| crystal | symmetry | system | method | remark | result |
|---|---|---|---|---|---|
| monoclinic ZrO₂ | - | fluorine at an interstitial site (Fᵢ), most stable geometry for each charge state | HSE06 hybrid DFT | not checked against measurements | V_rel (q = -1, EF = VBM) 2.0 Å^3; charge-state -1 relaxation volume, Fermi level pinned to the conduction band edge 2.6 Å^3; formation energy shift per percent of tensile biaxial (001) strain, q = -1, at EF = EV -28 meV/%; dE^f/dε under [100] uniaxial tension, charge state -1, EF = EV -5 meV/% |
| non-crystalline SiO₂ with 4.1 surface OH groups per square nanometer | - | reaction O-H* + AlMe3 → O-AlMe2* + CH4 (AlMe3 = trimethylaluminium) at a full inhibitor layer of bis(dimethylamino)dimethylsilane (bound by SiMe2(NMe2)2 + H* → SiC4H12N* + C2H7N; 2.1 per nm²), less one molecule per cell,, 1.45 nm² surface unit cell, gas-phase pressure of 10 Pa | transition-state theory on optB88-vdW//r2SCAN+rVV10 | not checked against measurements; one patch of a glass that a learned potential made; the reference layer relaxed to a lower form; the slab has a lower form; with estimated vibrations | Arrhenius activation energy for reaction from the adsorbed state (250 °C) 0.67 eV; log10[k(250 °C)/s⁻¹] for the adsorbed precursor state reacting 6.6; log10 of the reverse rate constant in s⁻¹ at 250 °C -4.8; Arrhenius-form activation energy for release of the gaseous product from the surface at 250 °C 0.11 eV; lg(k_des/s⁻¹) for gaseous product desorption, T = 250 °C 11.8; log10 of the reaction probability per impingement at T = 250 °C -0.5 |
| aqueous cleavage of the Si-H bond of Si(SiH3)(CH3)(OH)-H (a cluster model of silicon with carbon) by F⁻ | - | 3 extra explicit H2O, [etchant] = 1 M, associative pathway | LC-ωPBE-D3(BJ)/SMD//B3LYP-D4 | this method missed its lab check | G(reactant complex) − G(separated reactants) at 25 °C 23.3 kJ/mol; relative free energy ΔG of the adduct IM1 at 25 °C (separated reactants taken as zero) 53.0 kJ/mol; Gibbs free energy of TS2 (Si–H bond cleavage) relative to the separated reactants at 25 °C 94.3 kJ/mol; Gibbs energy of the 2nd intermediate with respect to the infinitely separated reactants at 25 °C (bond ruptured, new group attached to the centre) 77.1 kJ/mol; ΔG(separated reactants → product complex) at 25 °C -45.7 kJ/mol |
| the reaction Ni(CH2CHCH2)(CH2CHCH)* → Ni(CH2CHCH2)* + CH2CHCH* on Ni/Si-terminated NiSi(111) | - | - | r2SCAN+rVV10//rev-vdW-DF2 | this method puts whole depositions too far uphill | reaction energy at infinite separation of the adsorbed species -0.68 eV |
| hydroxylated monoclinic HfO2(-111), with 2.3 terminal OH and 2.3 bridging OH per nm² | - | band of the bend of OH bonded to two Hf (the 2nd highest in wavenumber of 5 such; 2 modes per cell) at the reacting site after the step O-H* + HfI4 → O-HfI3* + HI, 1.3 nm² cell | DFT (PBEsol) | not checked against measurements; the product may have lower forms; rough, from few k-points | IR intensity per cell summed over both in-plane directions 620 km/mol |
| prereaction complex for MoO₂Br₂(g) + C₆H₅OH(g) → MoO₂(OC₆H₅)Br(g) + HBr(g) | - | singlet; second reactant: a molecular model of a phenolic hydroxyl; surface modeled: an oxidised carbon mask, or a resist | PW6B95-D3(BJ)//ωB97X-D3(BJ) | not checked against measurements | H(298 K) − ΣH(free reactants, 298 K) -28.7 kJ/mol |
| isolated neutral H–Hg atom pair | - | spin treatment: unrestricted, state: lowest found | scalar-relativistic r2SCAN | - | number of spin-up minus spin-down electrons with the atoms 0.7 Å apart 1; number of spin-up minus spin-down electrons with the atoms 0.8 Å apart 1; number of spin-up minus spin-down electrons with the atoms 0.9 Å apart 1; number of spin-up minus spin-down electrons with the atoms 1 Å apart 1; number of spin-up minus spin-down electrons with the atoms 1.1 Å apart 1; number of spin-up minus spin-down electrons with the atoms 1.2 Å apart 1 |
| bixbyite In₂O₃ | - | indium–oxygen divacancy (Va_In–Va_O), charge 0, spin 1/2, on the In site with 6 O at a mean 2.19 Å, about C1 symmetry, nucleus: O with 3 In at 2.17 to 2.28 Å, with the most spin | PBEsol on HSE06 geometries | this charge is never the stable one | ¹⁷O Fermi contact term -25.0 MHz; uniaxial hyperfine constant b of the oxygen-17 nucleus (A∥ = a + 2b) -91.4 MHz; eQV_zz/h at the ¹⁷O nucleus -7.22 MHz; site spin magnetisation (Voronoi-cell integration) 0.634 electrons |
| P21/c monoclinic phase of HfO₂ with Be dopants at 3.12% of cation sites and charge-neutralizing O vacancies at 1.56% of sites | - | epitaxially strained to the (001) plane of the polar phase at -2% biaxial strain, in its own lowest-energy orientation, single Hf₃₁BeO₆₃ SQS | DFT-LDA | not checked against measurements | mean static dielectric constant at fixed strain 16.5; out-of-plane static dielectric constant (constant strain, long axis parallel to the film normal, twofold axis perpendicular to it) 14.2; average ion-clamped dielectric constant ε∞ 4.94; smallest principal value of εr^S (static) 14.0; middle principal static relative permittivity at fixed strain 17.6; ε_max^S (static, largest principal value) 18.1 |
| the gas-phase dissociation TeH(tBu) → TeH + tBu | - | - | PBE0-D3(BJ)//ωB97X-D3(BJ) | not checked against measurements | bond dissociation energy at 0 K 1.90 eV |
| second intermediate of Ta-O bond breaking in the aqueous etching of Ta₂O₅ by HF (modeled with the TaO(OH)₂-OTaO(OH)₂ cluster) | - | 3 further explicit waters, etchant at 1 mol/L, a path on which the metal first binds the new group; at this point: with the bond whole and a new group other than water on the metal | B3LYP-D4/C-PCM | - | Ta(central)–O(leaving) bond length 2.142 Å; d(Ta–F) of the new bond 1.970 Å; angle between the newly bound group and the leaving group at the reaction center 83 degrees |
| N1 Ta1 | Fm3̄m, #225 | pure shear stress on the (001) plane in the [110] direction | DFT (PBEsol) | in r2SCAN the structure is unstable, or nearly so, even before it's strained | τ_true(γ = 1.4%) 0.79 GPa; τ_true(γ = 3.5%) 2.07 GPa; τ_true(γ = 7%) 4.74 GPa; τ_true(γ = 10.5%) 6.99 GPa; τ_true(γ = 14%) 8.99 GPa; τ_true(γ = 15.8%) 9.59 GPa |
| gas-phase dissociation Mo(O)EtCl⁻ (rearranged) → Mo(O)Et + Cl⁻ | - | - | ωB97M-V//ωB97X-D3(BJ) | not checked against measurements | dissociation energy at 0 K 3.55 eV |
| SiH₂I₂ on Si(100)-(2×1) with each dimer atom capped by a single Cl | - | undissociated, 0.85 molecules/nm² | r2SCAN+rVV10 | not checked against measurements; at best metastable, as a reacted form is lower in r2SCAN+rVV10 | adsorption energy, negative when adsorption is favourable -0.33 eV |
| Si substituting for Al at the (211) twin boundary in θ-CuAl2 | - | solute coverage 1.36 atoms/nm² | r2SCAN meta-GGA | may include another fault beside the boundary | min. Si-Cu interatomic distance, d_min 2.40 Å; min. Si-Al interatomic distance, d_min 2.63 Å; Bader charge of the Si solute -1.15 e; extra boundary-normal displacement of the grains compared with the clean boundary (positive = expansion) -0.03 Å |
| wurtzite AlN with La on 8.33% of the cation sites | - | (0001) film at +2% biaxial strain, one quasi-random Al44La4N48 cell, uniform polarization reversal through the layered hexagonal structure | r2SCAN+rVV10 | - | mean distance moved by the anions relative to the cations 1.112 Å; average dynamical charge per anion along the switching path -3.02 e |
| cassiterite (SnO₂) | - | vacancy on the Sn sublattice, defects of charge -4, no scattering by free electrons or holes, mean over crystal directions | HSE06 (partly with r2SCAN force constants) + T-matrix and Boltzmann transport | the same calculation in r2SCAN missed its lab check on dopants that give free carriers; the defect's scattering is probably a little low; the change in the bonds probably reaches beyond the atoms calculated; a lower structure may have been missed; this charge state may not be the stable one | phonon thermal conductivity at 300 K and a defect density of 1 × 10¹⁷ cm⁻³ 47.6 W/m-K; κph (T = 300 K, n_def = 1 × 10¹⁸ cm⁻³) 47.1 W/m-K; lattice heat conductivity for 1 × 10¹⁹ defects per cubic centimeter at 300 K 42.2 W/m-K; lattice thermal conductivity at 300 K for a defect concentration of 1 × 10²⁰ cm⁻³ 24.8 W/m-K; lattice thermal conductivity κL (300 K, 1e21 defects/cm³) 8.80 W/m-K |
| the gas-phase dissociative ionization e⁻ + SiMe(OH)2 → SiMe(OH)⁺ + OH + 2 e⁻ | - | - | r2SCAN-D4//ωB97X-D3(BJ) | not checked against measurements | thermodynamic threshold (T = 0 K) 12.01 eV |
| non-crystalline In–Ga–Zn oxide with [In]:[Ga]:[Zn] = 1:1:4 | - | In atom (with a share of the trapped electrons; neighbours O at 2.21, 2.26, 2.31 and 2.65 Å; nearest metal Zn at 2.97 Å; 2.1 Å from the defect) at an O vacancy holding one H (charge -1; as H on metal; the missing O was bonded to 1 In, 1 Ga and 1 Zn; nearest metals Ga at 2.0 Å, In at 2.1 Å, Zn at 2.4 Å, In at 3.2 Å and Zn at 3.5 Å) | r2SCAN meta-GGA | a learned potential made the glass; it may ionize in a larger cell; metals trap two of the electrons, and in HSE06 such forms are almost never as stable as charge +1 | additional s electron count in the atom's sphere compared with its defect-free value 0.29 |
| gas-phase fragmentation of Nb(SH) into atomic niobium and SH | - | - | PBE0-D3(BJ)//ωB97X-D3(BJ) | not checked against measurements | bond dissociation energy at 0 K 3.54 eV |
| a single Zn adatom on bare TiN(111), ending in Ti | - | - | transition-state theory on r2SCAN+rVV10 with rev-vdW-DF2's prefactor | this method missed its lab check on barriers; the program warned about an electronic state; the slab's magnetism may be an artefact | k_hop per path along the easiest direction (T = 25 °C) 2.1e+10 s⁻¹; k_hop per path along the easiest direction (T = 100 °C) 5.2e+10 s⁻¹ |
| adlayer of cod on Al/Ir-terminated IrAl(110) | - | 1.79 nm² cell, cod: 1,5-cyclooctadiene | rev-vdW-DF2 | not checked against measurements | average adsorption energy per adsorbate at a coverage of 0.6 nm⁻² (negative if bound) -1.87 eV; average adsorption energy per adsorbate at a coverage of 1.1 nm⁻² (negative if bound) -1.74 eV; average adsorption energy per adsorbate at a coverage of 1.7 nm⁻² (negative if bound) -1.54 eV; average adsorption energy per adsorbate at a coverage of 2.2 nm⁻² (negative if bound) -1.45 eV; average adsorption energy per adsorbate at a coverage of 2.8 nm⁻² (negative if bound) -1.37 eV; average adsorption energy per adsorbate at a coverage of 3.4 nm⁻² (negative if bound) -1.10 eV |
| non-crystalline In–Ga–Zn oxide with [In]:[Ga]:[Zn] = 3:1:2 | - | Zn atom (bonded to 3 O; to 4 O without the defect; 2.23 Å from the defect) at interstitial H (charge -1; as a hydroxyl; nearest metals Zn at 2.2 Å, In at 2.4 Å, In at 2.6 Å, In at 2.7 Å and Ga at 3.0 Å) | r2SCAN meta-GGA | such values missed their lab check; a learned potential made the glass; metals trap two of the electrons, and in HSE06 such forms are almost never as stable as charge +1 | ⁶⁷Zn quadrupole coupling C_Q (eQV_zz/h) 21.7 MHz; η (EFG) 0.46 |
| near-interface N vacancy in Si₄O₅N₂/Si(001) | - | at a depth of 3.7 Å in amorphous Si₄O₅N₂ from interface 2, 3-fold coordinated by Si | HISS | one site in one model; the defect moves or rebonds away from this site; the same calculation in HSE06 missed its lab check | effective correlation energy U for defect charge q = 0 -1.09 eV |
| CH₃C(O)CC(CH₃)O on Ir(211) | - | - | rev-vdW-DF2 | - | Bader charge on the adsorbate (net) -0.58 e; change in work function due to adsorption of one adsorbate per 1.09 nm² -1.07 eV; top harmonic vibrational frequency of the adsorbed species 3059 cm-1 |
| H_fcc/Ru(0001) at θ_H = 1 | - | C atom (in C9H24NO3Si, which has no bond to the surface; bonded to 2 H, N and C) of reacted (3-aminopropyl)triethoxysilane (turned into C9H24NO3Si (with H from the slab, with no bond to the surface)), adsorption density 0.63 nm⁻² | r2SCAN ΔSCF on r2SCAN+rVV10 geometries | not checked against measurements; other products may be lower; the hole is probably overscreened in this small cell | core-level C 1s binding-energy shift (relative to C bonded to 2 H, N and C in gaseous APTES, after adding the adsorbate-free surface's work function) 1.44 eV; final-state (screening) part of the C 1s shift (relative to C bonded to 2 H, N and C in gaseous APTES, after adding the adsorbate-free surface's work function) -1.47 eV |
| clean InP(001)-2×4 with mixed dimers | - | neutral C atom on P's site, 2.77 nm² cell | HSE06-D3(BJ)//r2SCAN+rVV10 | r2SCAN+rVV10 missed its lab check; a carrier lies partly on the slab's underside; its electronic state is in doubt | segregation energy from the seventh atomic layer to the third atomic layer (negative if favourable) -0.30 eV; segregation energy from the seventh atomic layer to the fifth atomic layer (negative if favourable) -0.34 eV |
| an isolated pair of neutral Cu atoms | - | lowest electronic state found | scalar-relativistic r2SCAN | - | E_HOMO at R = 0.25 Å -5.12 eV; E_HOMO at R = 0.3 Å -5.25 eV; E_HOMO at R = 0.35 Å -6.96 eV; E_HOMO at R = 0.4 Å -6.47 eV; E_HOMO at R = 0.45 Å -6.65 eV; E_HOMO at R = 0.5 Å -6.74 eV |
| the aqueous cleavage of the Zn-O bond of Zn(OH)(H2O)2-OIn(OH)2(H2O) (a cluster model of an oxide of In, Ga, Zn or Sn, such as IGZO or ITO) by water | - | 3 further explicit waters, in pure water, hydrolysis | B3LYP-D4/C-PCM | this method missed its lab check; the metal has fewer neighbors than in many solids, so may react far more easily than its film; the metal may hold too few waters; ωB97M-V's barriers on metals are below measured ones; forms with a further bridge, which can be much lower, were left out | rise in G at 25 °C evaluated between the same two points as the ωB97M-V barrier 40.3 kJ/mol |
| zinc-blende CdS | F-43m | Ga on Cd's site | DD-RSH-CAM | - | dNN(Ga–S) at q = +1 2.33 Å; off-centre displacement of the Ga atom at charge +1 0.01 Å |
| [VOF₂(HF)(H₂O)₂]⁺ dissolved in water | - | distorted octahedral structure, 2S + 1 = 1 | ωB97M-V/SMD//B3LYP-D4 with no outer waters | - | smallest WBI between V and a bonded F atom 0.81; max. WBI(V–F) 0.82; Wiberg bond order from V to HF 0.07; V–oxo Wiberg bond index 2.23; min. V–O(aqua) Wiberg bond order (WBO) 0.35; largest V–water Wiberg bond order 0.41 |
| Rb_i in amorphous Al₂O₃ | - | Fermi level at the middle of the band gap | r2SCAN+rVV10 on r2SCAN geometries | not checked against measurements; a learned potential made the glass | most stable charge state 1 e |